Calculated properties

crystal & space group & case & functional & remark & result \\
\hline
InAlBSb3 & Imm2 & - & PBEsol & - & aggregate shear-wave velocity V_S 2.277 km/s; Debye temperature from elastic constants 253.3 K \\
Mg2SiTe4 & I-42m & As incorporated on the Te sublattice, 1 in 20 & HSE06 & - & length of lattice vector a 6.620 angstrom; lattice constant c 11.03 angstrom; ⟨d_NN⟩ (dopant site, 3-fold coordination) 2.535 angstrom; volume change per atom -0.493 % \\
Nb3VO10 & Pm & - & r2SCAN+rVV10 & doubtful: it includes the strain energy of another functional's geometry & ΔH_mix relative to V2O5 (P21/m) and Nb2O5 (P21/m) 31.49 meV per atom \\
InGaAlAs3 & P3m1 & Sn incorporated on the As sublattice (next to 1 Al and 3 Ga), 1 in 12 & LDA & - & substitution energy 1.39 eV \\
Hf2MnRh & Fm-3m & (110) surface, 9.0 Å film & PBEsol & - & work function Φ 4.26 eV \\
Ta4AlC3 MAX phase & - & Pd incorporated on the Ta sublattice (6-fold site), 12.5% Pd & r²SCAN & - & length of lattice vector a 3.138 angstrom; lattice constant c 24.01 angstrom; ⟨d_NN⟩ (dopant site, 6-fold coordination) 2.281 angstrom; volume change per atom 0.275 % \\
Ag3AuSn4Sb4 & P-43m & - & AM05 & - & computed VBM–CBM gap 0.00 eV \\
TiCo2Al2 & I4/mmm & neutral H interstitial, 25-atom cell & PBEsol & - & DOS near E_F (about ±0.4 eV) 0.878 states/eV per atom; spin polarisation near the Fermi level -30.49 %; largest atomic spin magnetic moment 1.326 μB \\
2H-BaNiO3 & - & Be incorporated on the O sublattice, 1 in 18 & MS-PBEl & doubtful: it includes the strain energy of another functional's geometry & substitution energy 0.94 eV \\
Mg3RhCu2 & P-3m1 & (10-10) surface, 11.4 Å film & HSE06 & doubtful & DOS near E_F (about ±0.2 eV) 0.293 states/eV per atom \\
AuAg5 & P-62m & (10-10) surface, 4.3 Å film & r²SCAN & doubtful & work function Φ 4.42 eV \\
AuN2Te & P-1 & - & PET-OMat-S+D3(BJ) (machine-learned potential) & - & mean atomic volume 26.6 Å³ per atom \\
PbClI & P4/nmm & (100) surface, 7.1 Å film & PBEsol & - & computed VBM–CBM gap 2.39 eV \\
Cu2Al5 & R-3m & Ga incorporated on the Al sublattice (next to 12 Al), 1 in 35 & r²SCAN & - & substitution energy 0.19 eV \\
Au8InSn2 & C2/m & (001) surface, 12.9 Å film & HSE06 & - & work function Φ 4.51 eV \\
Cs3MnO3 & P1 & - & HSE06 & - & computed widest gap in the density of states around E_F 3.001 eV; computed energy separation between the highest filled and lowest empty states 3.001 eV; largest atomic spin magnetic moment 3.294 μB \\